Calculated properties

CNNbW (#51), on the lattice of TaNbCN; OFR2; density of electronic states g(E) within roughly 0.2 eV on either side of the Fermi level: 0.270 states/eV per atom